First-principles data

Compound & Space group & Case & Theory & Remark & Ionization energy [eV] \\
\hline
MgCuP & P63mc & (11-20) surface, 7.9 Å film & HSE06 & - & 4.6 \\
rhombohedral Ga$_4$AlP$_5$ & R3m, rhombohedral & (11$\bar{2}$0) slab, 5.8 Å thick & r2SCAN & - & 5.7 \\
La2FeAlO6 & I4/m & (100) surface, 5.4 Å film & WC & not the ground state & 4.3 \\
zircon-type scandium orthovanadate & I4$_1$/amd, tetragonal & (110) slab, 9.6 Å thick & vdW-DF3-opt2 & - & 8.0 \\